Calculated properties

crystal, symmetry, theory, shear modulus [GPa], Young's modulus [GPa]
triclinic TiGd15Si8O40, "P1, #1", DFT-r2SCAN, 56, 147
triclinic Ga18YGdB4N24, "P1, #1", DFT-r2SCAN, 104, 266
SrCa2(O2)3, C2/c, DFT-r2SCAN, 41, 108
hexagonal ZnRbP, "P63/mmc, #194", r2SCAN+rVV10, 30, 72